Computed values

compound, symmetry, functional, calculated bandgap energy [eV]
Be2 Hg4 Se5 Te1, "Cm, No. 8", mBJ, 1.1
Al1 Ir1 Ti1 W1, "F4̄3m, No. 216", LDA (VWN), 0.0